Computed values

Formula  Symmetry  Case  Functional  Remark  Result  lab value
cubic InN  -  (110) slab, thickness t = 14.3 Å  RPBE  -  electron affinity χ 4.70 eV  InN (P63mc): electron affinity = 5.8 eV
NiFe  -  (001)-cut slab, approximately 9 Å thick, {110} in cubic notation, with ruthenium replacing the outermost iron  PBE  -  magnetization M 1.42 μB/atom  -
HfCoNiSi2  I-4m2  (100) slab, thickness t = 7.4 Å  PBEsol  -  WF 4.52 eV  -
ScInO3  R32  -  MACE-MPA-0 (machine-learned potential)  -  shear modulus (VRH average) 68.54 GPa; isotropic Young's modulus in the Voigt–Reuss–Hill (VRH) scheme 179.9 GPa; elastic stiffness c11 270.1 GPa; elastic stiffness c12 133.6 GPa; elastic stiffness c13 104.8 GPa; elastic stiffness c33 226.3 GPa  -
CSi3  P-4m2  Co_Si center (next to 2 C), substituted fraction x = 1/24  PBEsol  -  substitutional energy -0.95 eV  -
ordered PbS0.25Se0.5Te0.25  -  freestanding sheet  SevenNet-l3i5 (machine-learned potential)  -  formation energy from the elements -0.45 eV/atom  -
HfSnS2Se2  -  Sn_S[0] center in a sheet, periodic cell with 36 atoms  PBE  -  DOS near EF (about ±0.4 eV) 0.117 states/eV per atom  -
ordered Zr0.5Ti0.5Si2  P2/c  (001) slab, thickness t = 6.4 Å  vdW-DF-C09  -  WF 4.09 eV  -
ordered Mg0.5Zn0.5O  P-4m2  V_Mg[0] center, periodic cell with 32 atoms  PBE+D3(BJ)  -  total magnetic moment per cell 2 μ_B; maximum local spin moment 0.258 μ_B  -
Mn2AgAl  P4/mmm  Cu_Mn center, 12.5% Cu doping  LDA  not the ground state  lattice parameter a 2.702 Å; c-axis length 7.253 Å; mean dopant–neighbour distance over the 12 closest atoms 2.664 Å; relative change in volume per atom 0.170 %  -
α-Ga2O3  R-3c  (0001) surface, 9.0 Å film  LDA  -  electron affinity χ 4.38 eV  Ga2O3 (C2/m): electron affinity = 4 eV
Th2Cu  I4/mcm  (101) slab, thickness t = 6.7 Å  r2SCAN  -  surface formation energy 1.29 J/m²  -
ScBiSb2Se2Te4  -  freestanding sheet  HSE06  doubtful: it includes the strain energy of another functional's geometry  alloy formation energy referenced to the corresponding BiSbSeTe2 and ScSbSeTe2 sheets 4.240 meV per atom  -
AgCu2Sn  P21/m  (100) slab, thickness t = 10.0 Å  PBE  -  surface formation energy 0.68 J/m²  -
Au2In3Sn  R3m  (11-20) slab, thickness t = 9.3 Å  PBEsol  -  mean nearest-neighbor separation 2.812 Å; separation of the film's two opposite outermost atomic planes 7.254 Å; minimum distance between any two atoms 2.760 Å  -
ordered Si0.75Ge0.25  P-4m2  -  r2SCAN  -  K0 91 GPa  -
Pt  -  -  PBEsol  -  K0 291 GPa  bulk modulus = 277 GPa (298 K)
Ga4AlN5  I-4  -  PET-MAD-S 1.6 (machine-learned potential)  -  elastic stiffness c44 166.7 GPa; isotropic Poisson ratio (VRH) 0.251; Vickers hardness HV from an empirical formula 17.41 GPa; longitudinal sound velocity vl (polycrystalline) 7.883 km/s; shear sound speed (polycrystalline) 4.545 km/s; Debye temperature ΘD from the average sound velocity 671.9 K  -
ordered Sn0.5Ge0.5Se  Pmc21  freestanding sheet, 2 layers thick  HSEsol  doubtful  ionization energy 5.26 eV  -
InAlBN3  Cm  -  MACE-MPA-0 (machine-learned potential)  -  formation energy from the elements -0.56 eV/atom  -
In  P63/mmc  (10-10) slab, thickness t = 11.4 Å  PBEsol  -  DOS near EF (about ±0.2 eV) 0.500 states/eV per atom  -
MgCdZn4O5Cl  P1  well-separated dopants  PBEsol  doubtful  binding energy Eb of the defect pair (negative for attraction) 0.147 eV  -
CsSbF6  R-3  (11-20) slab, thickness t = 4.1 Å  HSE06@PBE  -  electron affinity χ 3.43 eV  -
ScInN2  C2/m  -  LDA  -  min. optical phonon freq. at Γ (imag. as negative) 127.3 1/cm; ε∞ (isotropic average) 9.435; zero-frequency electronic refractive index (directional average) 3.072  -